- Ba2RuAlO6 (Fm-3m), neutral O vacancy, 30-atom cell, from the pure elements: DFT (PBEsol) (remark: not the ground state; doubtful: two programs disagree under PBEsol) formation energy 3.6 eV
- Ba4RhO (P2/m), neutral rhodium vacancy defect (Vac_Rh), 24-atom cell, from the pure elements: DFT (PBEsol) formation energy 0.7 eV
- Ta5W3 (P4/mmm), neutral W-on-Ta antisite (site 2 of 3), 32-atom cell, Ta-rich: SCAN+rVV10 (remark: doubtful: it includes the strain energy of another functional's geometry) formation energy 0.2 eV
- VPd4Ni3Ge4 (Amm2), neutral Pd vacancy (next to 5 Ge, 3 Ni, 4 Pd and 1 V), 36-atom cell, from the pure elements: MACE-MPA-0 (machine-learned potential) formation energy 1.3 eV
- Ge5Si3 (Amm2), neutral native silicon interstitial (Si_i), 48-atom cell, Ge-rich: vdW-DF3-opt2 (remark: doubtful: it includes the strain energy of another functional's geometry) formation energy 3.6 eV
- InGa2As3 (P-4m2), neutral native gallium interstitial (Ga_i), 24-atom cell, from the pure elements: r2SCAN+D3(BJ)+SOC (remark: doubtful: it includes the strain energy of another functional's geometry) formation energy 2.8 eV
- GaBAs2 (P3m1), neutral B-on-Ga antisite (site 1 of 3), 48-atom cell, from the pure elements: BEEF-vdW formation energy 0.6 eV
- Nb2IrSi2 (C2/m), neutral hydrogen interstitial defect (H_i), 30-atom cell, from the pure elements: DFT (PBEsol) formation energy -0.1 eV
- In2GaAl3Sb6 (Pm), neutral Sb vacancy (site 5 of 6), 24-atom cell, from the pure elements: hybrid DFT (HSE06) (remark: doubtful: it includes the strain energy of another functional's geometry) formation energy 3.0 eV
- TiMnO4 (P21/c), neutral oxygen vacancy defect (Vac_O) (next to 2 Mn and 1 Ti), 36-atom cell, from the pure elements: r2SCAN+rVV10 formation energy 3.1 eV
- Zr6CN2 (P-31m), neutral native carbon interstitial (C_i), 27-atom cell, from the pure elements: DFT (PBEsol) formation energy -2.2 eV
- MgSc2Hf (P4/mmm), neutral magnesium-on-scandium antisite (Mg_Sc), 48-atom cell, from the pure elements: optB88-vdW (remark: doubtful: it includes the strain energy of another functional's geometry) formation energy 0.1 eV
- CaPt2 (P63/mmc), neutral boron interstitial defect (B_i), 36-atom cell, Pt-rich: DFT (PBEsol) formation energy 1.1 eV
- LiAlO2 (I41/amd), neutral O vacancy, 40-atom cell, from the pure elements: vdW-DF-cx (remark: doubtful: it includes the strain energy of another functional's geometry) formation energy 7.3 eV
- BaMg2AgGe (I4mm), neutral Ge vacancy, 25-atom cell, from the pure elements: vdW-DF3-opt2 (remark: doubtful: it includes the strain energy of another functional's geometry) formation energy 1.8 eV
- tungsten trioxide (P-421m), neutral tungsten vacancy defect (Vac_W), 32-atom cell, W-rich: PET-OMAD-S (machine-learned potential) formation energy 12.5 eV